First-principles data

Calculations on a substitutional arsenic impurity at the antimony site (As_Sb) in cubic niobium antimonide Nb₃Sb [Pm-3n] (1 out of 8) with DFT-r2SCAN yield a density of states within about 0.4 eV of the Fermi energy of 0.657 states/eV per atom.

Calculations on the (10-10) facet of trigonal Ti₄Al₂CN [P-3m1] (10.4 Å thick) with DFT-PBE (remark: doubtful: it includes the strain energy of another functional's geometry) yield a γ_surf of 2.6 J/m^2.